First-principles data

Cs4AuH3 (Pmmm), Ag substituting for Au, 1 in 4
functional: r2SCAN+SOC
calculated largest E_g near the Fermi energy: 1.608 eV
calculated occupied-unoccupied gap: 1.608 eV

Ag2CuAl2 (No. 160)
functional: DFT (PBEsol)
bulk elastic modulus: 113 GPa

Mg3Hf2TiN6 (C2/m), (100) surface, 6.6 Å film
functional: MACE-MPA-0 (machine-learned potential)
specific surface energy: 1.21 J/m^2

Hf2TiNbN4(11-20) (No. 160), 7.8 Å film
functional: r2SCAN+D3(BJ)
remark: doubtful: it includes the strain energy of another functional's geometry
specific surface energy: 3.06 J/m^2

ordered FeCoSi0.5Ge0.5 (No. 31)
functional: HSE06 hybrid DFT
calculated band-gap energy: 0.00 eV

Sc3Te2Se2 (No. 12)
functional: r2SCAN meta-GGA
shortest interatomic contact: 2.748 angstrom

Ba2MgF6 (I4/mmm), (100) surface, 4.0 Å film
functional: optPBE-vdW
E_vac − E_CBM: 2.15 eV

YScNb3C4 (No. 8)
functional: PET-OMAD-S (machine-learned potential)
mean atomic volume: 13.3 Å^3/atom